{"formula": "CaPt3B", "sg": "P-6m2", "xc": "r2SCAN+SOC", "ΔEf [eV per atom]": -0.76}
{"formula": "sulfur(VI) oxide (SO3)", "sg": "P2_1/c", "xc": "HSE06+D3(BJ)", "calculated minimum vertical band gap [eV]": 7.846}
{"formula": "SrCaMgAsP", "sg": "Cmc2_1", "xc": "r2SCAN", "volume [A^3/atom]": 25.6}
{"formula": "HfCoGa5", "sg": "P4/mmm", "xc": "PBEsol", "volume [A^3/atom]": 15.5}
{"formula": "Au2ZnSiS4", "sg": "I-42m", "xc": "r2SCAN+SOC", "calculated VBM–CBM gap [eV]": 0.63}
{"formula": "strontium aluminosilicate (SrAl2Si2O8)", "sg": "P-3", "xc": "AM05", "ΔEf [eV per atom]": -2.91}
{"formula": "NiCu", "sg": "Pmmn", "xc": "HSE06", "magnetic moment [μB/atom]": 0.45}
{"formula": "Ga2Al4P3N3", "sg": "P3m1", "xc": "r2SCAN", "remark": "without LO-TO splitting", "maximum zone-center phonon frequency (no LO-TO splitting) [cm⁻¹]": 748}
{"formula": "AgCu2SiS4", "sg": "I-42m", "xc": "rev-vdW-DF2", "remark": "doubtful: it includes the strain energy of another functional's geometry", "ΔEf [eV per atom]": -0.48}
{"formula": "TiMnRhGe", "sg": "F-43m", "xc": "TASK", "electron band mass [m_e]": 2.76}
{"formula": "cubic monocalcium silicate perovskite", "sg": "Pm-3m", "xc": "PBEsol", "static dielectric constant": 21.8, "experiment": "CaSiO3 (wollastonite, P-1): static permittivity 6.6"}
{"formula": "CrRh2Sn", "sg": "I4/mmm", "case": "+1% uniaxial strain along [110]", "xc": "HSE03", "volume [A^3/atom]": 15.2}
{"formula": "BaSrSn", "sg": "F-43m", "xc": "PET-OMat-S (machine-learned potential)", "aggregate compressional wave velocity VP [km s⁻¹]": 3.015, "shear sound speed (polycrystalline) [km s⁻¹]": 1.668, "Debye temperature from elastic constants [K]": 153.6}
{"formula": "LaNi2Ge2", "sg": "I4/mmm", "xc": "LDA", "density of electronic states g(E) within roughly 0.2 eV on either side of the Fermi level [states/eV per atom]": 0.811}
{"formula": "ordered K0.5Rb0.5AlS2", "sg": "Pm", "xc": "HSE06", "mean Rb–neighbor distance (12 nearest neighbors) [Å]": 3.780, "mean K–neighbor distance (12 nearest neighbors) [Å]": 3.794}
{"formula": "BaInAl3", "sg": "F222", "xc": "PET-OMat-S (machine-learned potential)", "highest phonon frequency at q = 0 for the cell used in the calculation [cm⁻¹]": 318.4}